[r2SCAN+rVV10] a free-standing (111) film of 8 cation layers cut from polar orthorhombic (Pca21) Hf0.5Zr0.5O2, polar axis c, Hf and Zr in alternate planes, with 4 × (O replaced by 2 F) on each face per 45 Å² cell (remark: not checked against measurements): spacing between cation layers 7 and 8 (counted from the polarization's positive face) = 3.076 Å
[r2SCAN+rVV10] freestanding (101)-oriented ZrO₂ thin film 8 cation layers thick, cut from the ferroelectric orthorhombic Pca2_1 phase, polar direction [001], 1×2 periodicity, adsorbed F⁻ (positive face) and F substituting for lattice O (negative face), each at 3 per 74 Å² cell (remark: not checked against measurements): spacing between cation layers 7 and 8 (counted from the polarization's positive face) = 1.686 Å
[r2SCAN+rVV10] a free-standing (011) film of 8 cation layers cut from polar orthorhombic (Pca21) HfO2, polar axis c, at +1.5% biaxial strain, with 1 × (OH⁻ added on the positive face and H⁺ added on the negative face) per 38 Å² cell (remark: not checked against measurements): spacing between cation layers 7 and 8 (counted from the polarization's positive face) = 1.556 Å